Simulation summary

MS1 run on intermetallic BaMg6Ga4 [P-6m2], point defect V_Mg^{0} (12-fold site), 33-atom supercell, referenced to the pure elements (remark: doubtful: it includes the strain energy of another functional's geometry) finished: E_f = 0.72 eV
LDA run on Al2Ga4N5P [R3], point defect O_N (site 3 of 3), substitution level 1/10 finished: theoretical widest gap in the density of states around EF = 1.184 eV, theoretical energy gap between occupied and unoccupied states = 0.000 eV
r²SCAN+rVV10 run on CdNa2SiSe4 (100) [I-42m], slab thickness = 11.2 Å finished: γ_surf = 0.34 J m-2
PBEsol run on δ′-SrSiO3 [P21/c], point defect B_Si (site 1 of 2), substitution level 1/8 finished: net spin magnetisation per cell = 1 μ_B, maximum spin magnetic moment on a single atom = 0.346 μ_B
LDA run on SiGeSb2Se6 [R3] (remark: doubtful: it includes the strain energy of another functional's geometry) finished: mixing enthalpy with respect to R-3 SiSbSe3 and R-3 GeSbSe3 = -1.183 meV atom⁻¹
PBEsol run on CoV, (110) film, about 10 Å thick, with Ru for the outermost Co finished: DOS near EF (about ±0.2 eV) = 1.117 states/eV per atom, spin polarization near the Fermi level = 36.60 %, maximum spin magnetic moment on a single atom = 1.214 μ_B
HSE06 run on MoCo2 [P63/mmc], (10-10) surface, 12.0 Å film (remark: doubtful: it includes the strain energy of another functional's geometry) finished: γ_surf = -1.46 J m-2
HSE06+D3(BJ) run on In2Ga2SSe3 [Pm] finished: theoretical widest gap in the density of states around EF = 1.504 eV, theoretical energy gap between occupied and unoccupied states = 1.504 eV
r²SCAN run on intermetallic BaCaPd10 [Pmmm] finished: unit cell dimension a = 4.409 Å, unit-cell edge length b = 5.414 Å, length of lattice vector c = 9.388 Å
HSE06 run on BaV2CoO8 [P-3], (11-20) surface, 7.7 Å film finished: electron affinity χ = 5.54 eV
PET-OMat-S (machine-learned potential) run on Co2FeSi [Pm-3m] finished: volume = 11.0 Å^3/atom
r²SCAN+D3(BJ) run on Rb2ZnGe [Cmcm], neutral Zn-on-Ge antisite, 32-atom cell, from the pure elements finished: E_f = 1.79 eV
HSEsol+SOC run on Sr2BeP2 [Cmc21], (100) surface, 5.9 Å film (remark: doubtful: it includes the strain energy of another functional's geometry) finished: γ_surf = 0.88 J m-2
r²SCAN run on Ba4Mg4Pb3Ge [I4mm] finished: DOS near EF (about ±0.4 eV) = 0.157 states/eV per atom, Hill shear modulus = 21.76 GPa, modulus of elasticity (Hill average) = 53.01 GPa, mixing enthalpy with respect to P4/nmm BaMgPb and P4/nmm BaMgGe = 11.90 meV atom⁻¹, Hill-averaged Poisson ratio = 0.218, longitudinal acoustic velocity (polycrystalline average) = 3.271 km/s
HSE06 run on Fe3Co2Pt [P-3m1], (10-10) surface, 3.5 Å film finished: work function φ = 3.79 eV
MS1 run on Al2CO [P-4m2] finished: theoretical widest gap in the density of states around EF = 1.385 eV, theoretical energy gap between occupied and unoccupied states = 1.385 eV
LDA run on intermetallic ScNi5Al4 (110) [P4/mmm], slab thickness = 8.2 Å finished: work function φ = 4.41 eV
HSE06 run on intermetallic HfIr2Zn (110) [Fm-3m], slab thickness = 8.8 Å (remark: doubtful: it includes the strain energy of another functional's geometry) finished: γ_surf = 2.37 J m-2
r²SCAN run on V2ReMoS8 [Pmm2], neutral O interstitial, 24-atom cell, from the pure elements (remark: doubtful: it includes the strain energy of another functional's geometry) finished: E_f = 1.77 eV
r²SCAN run on SnPb5SSe5 [P1], point defect S_Se^{0} (site 3 of 5), 36-atom supercell, referenced to the pure elements finished: E_f = 0.01 eV
PBEsol run on intermetallic CaNi4Sn6 (001) [I-42m], slab thickness = 4.7 Å finished: work function φ = 4.26 eV
r²SCAN+rVV10 run on cadmium mercury telluride (Cd5HgTe6) [R3], point defect V_Cd^{0} (site 1 of 3), supercell of 24 atoms (remark: doubtful: the moment doesn't fit the electron count, so bands are partly filled on this k-mesh) finished: net spin magnetisation per cell = 1.177 μ_B, maximum spin magnetic moment on a single atom = 0.156 μ_B
r²SCAN run on intermetallic Ti2Co2Cu [P4/mbm] finished: ΔEf = -0.16 eV atom⁻¹
PBEsol run on intermetallic Sr5Tl3 [Fmmm], point defect Sn_Tl (10-fold site), substitution level 1/12 finished: substitutional energy = -0.80 eV
r²SCAN run on beta-USi2 [P6/mmm], (11-20) surface, 6.0 Å film (remark: doubtful: it includes the strain energy of another functional's geometry) finished: γ_surf = 1.06 J m-2
r²SCAN+D3(BJ) run on WTaS2Te2 [P-6m2], point defect P_Te, substitution level 1/8 finished: DOS near EF (about ±0.4 eV) = 0.474 states/eV per atom
r²SCAN+rVV10 run on Al3Cu2CoZrHf2 (110) [Amm2], slab thickness = 7.5 Å finished: theoretical band gap Eg = 0.00 eV
r²SCAN+D3(BJ) run on 6R-TaS2, point defect Ce_Ta (site 2 of 2), substitution level 1/8 finished: unit cell dimension a = 3.418 Å, length of lattice vector c = 35.89 Å, average of the 6 shortest interatomic distances from the doping site = 2.657 Å, change in cell volume per atom = 5.017 %
r²SCAN+rVV10 run on lead oxide (PbO2) [Pnma], point defect Co_Pb, substitution level 1/8 finished: substitutional energy = 0.81 eV
PBEsol run on BaCaZn2Sn2 [P-3m1] finished: volume = 26.3 Å^3/atom
r²SCAN+SOC run on beryllium cadmium telluride (BeCd4Te5) [Cm], point defect S_Te (next to 1 Be), substitution level 1/15 (remark: doubtful: it includes the strain energy of another functional's geometry) finished: substitutional energy = -0.58 eV
PBEsol run on CsRbLi2SiO4 [P-1] finished: volume = 14.7 Å^3/atom